{"formula": "InMo₃S₃", "sg": "P6₃/m, hexagonal", "case": "(0001) face, 6.6 Å thick", "xc": "r2SCAN", "E_surf [J/m²]": 1.03}